LDA predicts that LaBiAl2O6 (P42/mcm) has a mean electron mass of 0.43 m_e.

LDA predicts that spinel ZnIn2O4 (Fd-3m, #227) (+1% uniaxial strain parallel to [111]) has a mean electron mass of 0.16 m_e.

LDA predicts that La2O2Se (P-3m1, #164) (remark: doubtful) has a mean electron mass of 0.85 m_e.

vdW-DF-cx gives Sc2GeHfO7 (Cm, #8) a mean electron mass of 1.57 m_e.

PBEsol gives YScSi2O7 (C2, #5) (biaxially strained by +3.6% in the (001) plane) (remark: doubtful) a mean electron mass of 0.89 m_e.

r2SCAN gives Hf2ZrTiO8 (P-42m, #111) (biaxially strained by +1.2% in the (001) plane) (remark: doubtful) a mean electron mass of 2.84 m_e.

PBE gives ZnBi2SnO6 (R3) a mean electron mass of 2.03 m_e.

r2SCAN predicts that AlGaO3 (R3c, #161) (biaxially strained by +1.2% in the (0001) plane) has a mean electron mass of 0.34 m_e.

PBEsol gives SiGe5N8 (Pm, #6) (biaxially strained by -1.5% in the (001) plane) a mean electron mass of 0.30 m_e.

rVV10 predicts that MgGe2ZrO5 (P3m1, #156) (biaxially strained by +0.75% in the (0001) plane) (remark: doubtful) has a mean electron mass of 0.79 m_e.

PBEsol gives CaPbZrTiO6 (P4mm, #99) (remark: doubtful) a mean electron mass of 0.78 m_e.

r2SCAN gives RbKBrI (P4/mmm, #123) (biaxially strained by +1.2% in the (001) plane) a mean electron mass of 0.38 m_e.